First-principles data

We ran DFT-PBEsol on Fe substituting for Co (site 1 of 4) in CoPd (P3m1) (6.25% Fe) and found that its density of states within about 0.4 eV of the Fermi energy is 1.019 states/eV per atom, its spin polarisation in the vicinity of the Fermi level is -61.34 %, its total magnetic moment per cell is 34.78 μ_B and its largest local magnetic moment (spin contribution) is 2.927 μ_B. We ran DFT-PBE on the (010) surface of Ta3CN2 (Amm2) (18.4 Å film) and found that its mean nearest-neighbour distance is 2.077 angstrom, its film thickness t from the outermost nuclear positions is 17.48 angstrom and its minimum interatomic distance is 1.980 angstrom. We ran DFT-PBEsol on MgCdS₂(112̄0) surface (P3m1, no. 156) (d_slab = 8.2 Å) and found that its E_surf is 0.48 J/m². When Al_Si (site 2 of 4) in SiSn (P3m1, no. 156) (dopant: Al, 6.25%) is calculated with BLYP (remark: doubtful), the density of states within about 0.4 eV of the Fermi energy is 0.156 states/eV per atom. When Bi_V (site 2 of 2) in VSiC₂ (P3m1, no. 156) (dopant: Bi, 12.5%) is calculated with r2SCAN+SOC, the density of states within about 0.4 eV of the Fermi energy is 0.366 states/eV per atom. When Al₂Si₂O₇(001) surface (C2/c, no. 15) (d_slab = 4.4 Å) is calculated with optB88-vdW, the computed bandgap is 3.84 eV. We ran DFT-PBE on neutral V_Ba in PbTiBa₂O₆ (P4mm, no. 99) (pure-element reservoirs, 30-atom supercell) (remark: doubtful) and found that its energy of formation is 8.52 eV. We ran r2SCAN+rVV10 on Ga₃InSe₂S₂ (P3m1, no. 156) and found that its computed widest band gap in the vicinity of the Fermi level is 1.350 eV and its computed energy gap between occupied and unoccupied states is 1.350 eV. When Tl₃AsSe₂S (Cm, no. 8) is calculated with PET-OMat-S (machine-learned potential), the ΔHf is -0.32 eV per atom. When NaLi2Sb (P63mc) is calculated with DFT (r2SCAN), the average volume per atom is 23.0 Å³/atom. When a sheet of Mo3S5Se (Cm) (2 layers) is calculated with PBE+D3(BJ) (remark: doubtful), the E_vac − E_CBM is 4.35 eV. We ran hybrid DFT (HSE06) on neutral V_Al (site 2 of 2) in Al₄PbBaTe₈ (P422, no. 89) (cell size N_atoms = 28) and found that its computed widest band gap in the vicinity of the Fermi level is 0.886 eV, its computed energy gap between occupied and unoccupied states is 0.316 eV, its total magnetic moment per cell is 1 μ_B and its largest local magnetic moment (spin contribution) is 0.237 μ_B.